Calculated properties

Q: What does HSE06 on r2SCAN+rVV10 geometries give for a self-standing CeO<sub>2</sub>(100) film of 6 cationic layers derived from the bulk Fm-3m fluorite structure (29 Å² surface cell, 1 × (one O swapped for 2 F) on each of the top and bottom faces) (remark: not checked against measurements)?
A: The surface energy (mean of both faces, relative to the crystal and free HF and H2O at 0 K) is 0.18 J/m², the energy relative to the bulk cubic (fluorite, Fm-3m) phase and free HF and H2O at 0 K is 53.8 meV per cation, the energy change from the bare film (per O replaced by 2 F, taking up HF and giving off H2O, negative if favorable) is -2.494 eV, the magnitude of the difference between its faces' vacuum levels is 0.01 eV and the change in ionisation energy from the bare film (from the bulk band edge, mean of both faces) is 0.37 eV.

Q: What does r2SCAN+rVV10 give for a slab model of the tetragonal HfO<sub>2</sub> (001) surface (P42/nmc, free-standing, 2 cation layers) (Miller indices referred to a 3.6 × 3.6 × 5.2 Å cell, 2 H<sub>2</sub>O adsorbed per 25 Å² surface cell on each side) (remark: this method missed its lab check; it may have no barrier to the lower form; only metastable)?
A: The surface energy (mean of both faces, relative to the crystal and free H2O at 0 K) is 0.01 J/m².

Task: estimate the PBEsol on r2SCAN+rVV10 geometries result for a slab model of the tetragonal Hf<sub>0.5</sub>Zr<sub>0.5</sub>O<sub>2</sub> (100) surface (P42/nmc, free-standing, 8 cation layers) (indexed with a = 3.6 Å, b = 3.6 Å, c = 5.2 Å, Hf and Zr on alternating planes, each surface with 1 × (2 Cl in place of one O) per 37 Å²) (remark: not checked against measurements).
Answer: surface energy (mean of both faces, relative to the crystal and free HCl and H2O at 0 K) 0.46 J/m², energy relative to the bulk monoclinic (P21/c) phase and free HCl and H2O at 0 K 240.0 meV per cation, energy of the crystal that it was cut from relative to the bulk monoclinic (P21/c) phase 106.7 meV per cation and magnitude of the difference between its faces' vacuum levels 0.00 eV

Task: estimate the LDA on r2SCAN+rVV10 geometries result for a free-standing (001) film of 6 cation layers cut from α-PbO2-type (Pbcn) GeO2 (indexed on a 4.3 × 5.3 × 4.8 Å cell, 2×1 cell, with 5 H2O taken up on each face per 46 Å² cell) (remark: the same calculation in r2SCAN+rVV10 missed its lab check).
Answer: surface energy (mean of both faces, relative to the crystal and free H2O at 0 K) -1.39 J/m² and energy change from the bare film (per H2O taken up, negative if favorable) -1.694 eV